DFT results

[DFT (PBEsol)] Ru3PtAl4 [Pmmm, #47]: lowest optical phonon at the zone centre (negative if imaginary) = 101.2 cm⁻¹, electron-phonon coupling constant λ = 0.275, electrons' mean free path at 300 K = 12.12 nm
[PET-OMat-S (machine-learned potential)] HfTaN [P3m1, #156]: lowest optical phonon at the zone centre (negative if imaginary) = 95.05 cm⁻¹
[r2SCAN meta-GGA] YAlF6 [Fm-3m, #225], +3% (001) biaxial strain, out-of-plane dimension fixed: lowest optical phonon at the zone centre (negative if imaginary) = 70.33 cm⁻¹, mean electronic relative permittivity = 1.871, long-wavelength refractive index (mean over directions) = 1.368, birefringence (extraordinary less ordinary index) = -0.003
[r2SCAN meta-GGA] ordered In0.75Al0.25Sb0.75As0.25 [Cm, #8], uniaxially strained by -0.5% along [100]: lowest optical phonon at the zone centre (negative if imaginary) = 48.41 cm⁻¹
[DFT (PBEsol)] ordered InP0.5As0.5 [C2/m, #12]: lowest optical phonon at the zone centre (negative if imaginary) = 37.03 cm⁻¹, mean lattice thermal conductivity at 300 K = 13.40 W/(m K), mean lattice thermal conductivity at 300 K with a single isotope of each element = 13.42 W/(m K)
[rVV10] ZrW2S6 [C2/m, #12]: lowest optical phonon at the zone centre (negative if imaginary) = 49.86 cm⁻¹
[r2SCAN meta-GGA] Rh2Ni2Mg3In [Fmmm, #69], biaxially strained by -1.5% in the (100) plane: lowest optical phonon at the zone centre (negative if imaginary) = 66.57 cm⁻¹
[r2SCAN meta-GGA] La2Cu2Sn [Cmmm]: lowest optical phonon at the zone centre (negative if imaginary) = 66.01 cm⁻¹
[vdW-DF2] antiperovskite Sr3PbO [Pm-3m, #221], biaxially strained by +1% in the (110) plane: lowest optical phonon at the zone centre (negative if imaginary) = 55.40 cm⁻¹
[DFT (PBEsol)] RuCu2 [Immm, #71]: lowest optical phonon at the zone centre (negative if imaginary) = 151.0 cm⁻¹, electron-phonon coupling constant λ = 0.415, electrons' mean free path at 300 K = 5.375 nm
[DFT-LDA] AgSn2Te3 [Immm, #71]: lowest optical phonon at the zone centre (negative if imaginary) = 45.74 cm⁻¹
[DFT (PBEsol)] AgGa3As2S2 [P-4m2, #115], lattice parameters set to AgGa3As2Se2 values: lowest optical phonon at the zone centre (negative if imaginary) = 43.74 cm⁻¹
[r2SCAN+D3(BJ)] Sc2H2ClBr3 [P3m1]: lowest optical phonon at the zone centre (negative if imaginary) = 20.60 cm⁻¹
[r2SCAN meta-GGA] V2MoAu [P4/mmm, #123], lattice parameters set to Ti2MoAu values: lowest optical phonon at the zone centre (negative if imaginary) = 91.10 cm⁻¹
[DFT (PBEsol)] SiO2 (silicon(IV) oxide) [Ibam, #72]: lowest optical phonon at the zone centre (negative if imaginary) = -41.20 cm⁻¹, mean electronic relative permittivity = 2.423, long-wavelength refractive index (mean over directions) = 1.556; vs experiment: SiO2 (amorphous): electronic permittivity 2.098 (extrapolated from visible refractive index, refractive index dispersion), refractive index 1.46 (infrared)
[GAM] ZrAuAl [P-6m2, #187]: lowest optical phonon at the zone centre (negative if imaginary) = 95.74 cm⁻¹